DFT results

rev-vdW-DF2 gives the reaction RuCl2(CO)3* → RuCl2(CO)2* + CO* on Ru/Si-terminated CsCl-type RuSi(110) precovered with 16.5 Ru per nm² (periodic surface cell of 0.97 square nanometres) (remark: the surface itself rearranges; the program warned about an electronic state) a Ru-C separation at the saddle point for the dissociating bond of 2.66 Å, an imaginary frequency of the transition state (magnitude, rigid slab) of 178 cm-1, a q$_{Bader}$(ads) at the TS of -1.63 e and an E$_{ZPE}$(TS) − E$_{ZPE}$(IS) of -0.02 eV.